compound  space group  method  shear modulus G [GPa]  elastic modulus [GPa]
Mg5Rh6Sb  Immm  r²SCAN  81  203
Sc2Mg  Cmcm  r²SCAN  26  66
Ba2MnS3  Pnma  r²SCAN  26  66
chalcopyrite AuInTe2  -  r2SCAN+rVV10  15.3  42